When Y_Nb at the 1/2⟨111⟩ screw dislocation in Nb (Im3̄m) (b = 1/2⟨111⟩, line direction ⟨111⟩, defect spacing of 8.5 Å along the line) is calculated with DFT-PBEsol, the distance between Y and its closest neighboring atom in the bulk is 2.94 Å and the Löwdin atomic charge on Y (bulk) is -0.27 e.

When Y interstitial in a-LaAlO₃ (charge state +2, averaged over the lowest-energy site in each cell) is calculated with DFT-r2SCAN (remark: this method missed its lab check; a learned potential made the glass; charge or spin leaves the guest in some cells), the separation of the yttrium atom from its closest neighbor is 2.16 Å.